Simulation summary

| formula | symmetry | system | method | result |
|---|---|---|---|---|
| VSn2Pt2Te10 | P-3m1 | - | rev-vdW-DF2 | formation energy -0.23 eV/atom |
| MnNi<sub>2</sub> | Cm, monoclinic | - | r2SCAN meta-GGA | density 8.354 g/cm³; mean distance to the nearest neighbour 2.488 Å; lattice constant a 7.934 Å; lattice constant b 3.594 Å; lattice constant c 5.037 Å; β of the conventional cell 107.5 ° |
| beta-Y2Si2O7 | C2/m | at 3 GPa | r2SCAN meta-GGA | electron effective mass 0.55 m_e |
| AuBr₂CsI | I4/mmm | - | r2SCAN meta-GGA | hole mass (harmonic mean over directions) 0.268 m_e; shear modulus (Hill average) 4.17 GPa; Young's modulus (Hill average) 11.25 GPa; elastic constant C11 23.72 GPa; elastic constant C12 11.61 GPa; elastic constant C13 2.33 GPa |
| SrB<sub>2</sub>PtO<sub>6</sub> | R-3, rhombohedral | - | mBJ | hole mass (harmonic mean over directions) 2.721 m_e |
| POBr3 | Pmn21 | - | HSE06+D3 | electron effective mass 1.23 m_e |
| Pb5STe4 | Imm2 | - | MACE-MPA-0 (machine-learned potential) | lowest optical phonon at the zone centre (negative if imaginary) 19.64 cm⁻¹ |
| NbV<sub>4</sub>Rh | F-43m, cubic | - | r2SCAN meta-GGA | density 7.775 g/cm³; mean distance to the nearest neighbour 2.608 Å; lattice constant a 6.989 Å; mean distance from the Rh site to its 16 nearest neighbours 2.930 Å |
| Ga<sub>5</sub>AlP<sub>4</sub>Sb<sub>2</sub> | Pmm2, orthorhombic | - | TM | hole mass (harmonic mean over directions) 0.249 m_e |
| SrCuMnGe<sub>2</sub> | I-4m2, tetragonal | - | r2SCAN meta-GGA | formation energy -0.46 eV/atom |
| CdGa4As4Se | R3m | +3% uniaxial strain along [11-20], other dimensions held | r2SCAN meta-GGA | computed band gap 0.45 eV |
| AgZnNbO4 | I-4 | +0.75% biaxial strain in the (001) plane | GLLB-SC | computed band gap 4.41 eV |